CoFe3PdNi (Pm, No. 6) | DFT-PBEsol | mean distance from Co to its 12 nearest neighbours: 2.525 Å
FeCo2Ni2Pt (Cm, No. 8), 2 + 2 superlattice | DFT-PBEsol | mean distance from Co to its 12 nearest neighbours: 2.518 Å | mean distance from Ni to its 12 nearest neighbours: 2.526 Å